{"compound": "amorphous In-Ga-Zn-O (In:Ga:Zn = 1:2:1)", "system": "O atom (neighbours Ga at 1.88 Å (which has 3 O), Zn at 1.95 Å (5 O), Zn at 2.06 Å (4 O), In at 2.18 Å (6 O); 2.83 Å from the defect) at an O vacancy (charge +1; the missing O was bonded to 3 Ga; nearest metals Ga at 1.8 Å, Ga at 1.9 Å, Ga at 2.2 Å, Zn at 2.8 Å and Ga at 3.5 Å)", "method": "DFT-r2SCAN", "remark": "not checked against measurements; a learned potential made the glass; this form is never the stable one in HSE06", "¹⁷O Fermi contact term [MHz]": -59.2, "smallest-magnitude principal value of the ¹⁷O hyperfine tensor [MHz]": -48.7, "principal value of A(¹⁷O) with the second-largest magnitude [MHz]": -48.9, "largest-magnitude ¹⁷O A-tensor principal component [MHz]": -80.0}
{"compound": "a-Ga-Zn-O (cation ratio Ga:Zn = 1:5)", "system": "O atom (neighbours Zn at 1.95 Å (which has 4 O), Zn at 1.96 Å (3 O), Zn at 2.00 Å (3 O), Zn at 2.02 Å (4 O); 2.86 Å from the defect) at an O vacancy holding one H (charge 0; as H on metal; the missing O was bonded to 5 Zn; nearest metals Zn at 2.0 Å, Zn at 2.2 Å, Zn at 2.2 Å, Zn at 2.4 Å and Zn at 2.5 Å)", "method": "LAK on r2SCAN geometries", "remark": "not checked against measurements; a learned potential made the glass; it may ionize in a larger cell; this form is never the stable one in HSE06", "¹⁷O Fermi contact term [MHz]": -82.0, "smallest-magnitude principal value of the ¹⁷O hyperfine tensor [MHz]": -76.0, "principal value of A(¹⁷O) with the second-largest magnitude [MHz]": -77.0, "largest-magnitude ¹⁷O A-tensor principal component [MHz]": -93.0}
{"compound": "amorphous In-Ga-Zn oxide (In:Ga:Zn = 4:1:1)", "system": "O atom (neighbours Zn at 1.97 Å (which has 4 O), In at 2.09 Å (5 O), In at 2.09 Å (3 O); 3.5 Å from the defect) at an O vacancy with one H 4.2 Å away (charge 0; as H on metal; the missing O was bonded to 1 In and 2 Ga; the metals nearest to the vacant site are In at 1.9 Å, Zn at 2.0 Å, In at 2.4 Å, In at 2.5 Å and Ga at 3.4 Å)", "method": "DFT-r2SCAN", "remark": "not checked against measurements; a learned potential made the glass; the structure isn't a minimum in HSE06; this form is never the stable one in HSE06", "¹⁷O Fermi contact term [MHz]": -35.3, "smallest-magnitude principal value of the ¹⁷O hyperfine tensor [MHz]": -22.9, "principal value of A(¹⁷O) with the second-largest magnitude [MHz]": -23.3, "largest-magnitude ¹⁷O A-tensor principal component [MHz]": -59.7}
{"compound": "amorphous InGaZnO4 of low density (5.24 g/cm³)", "system": "O atom (neighbours Ga at 1.83 Å (which has 4 O), Zn at 1.88 Å (2 O), In at 2.14 Å (5 O); 2.95 Å from the defect) at an O vacancy holding one H (charge 0; as H on metal; the missing O was bonded to 2 In, 1 Ga and 1 Zn; nearest metals Zn at 1.7 Å, Ga at 1.9 Å, In at 2.3 Å, In at 2.6 Å and In at 3.9 Å)", "method": "HSE06 on r2SCAN geometries", "remark": "not checked against measurements; a learned potential made the glass; this form is never the stable one in HSE06", "¹⁷O Fermi contact term [MHz]": -9.6, "smallest-magnitude principal value of the ¹⁷O hyperfine tensor [MHz]": -3.9, "principal value of A(¹⁷O) with the second-largest magnitude [MHz]": -4.1, "largest-magnitude ¹⁷O A-tensor principal component [MHz]": -20.9}